First-principles data

Compound  Space group  Theory  N(EF) with SOC [per eV per atom]  Cohesion energy calculated with SO coupling [eV atom⁻¹]
TiFePt2  P4/mmm  r2SCAN  0.37  5.64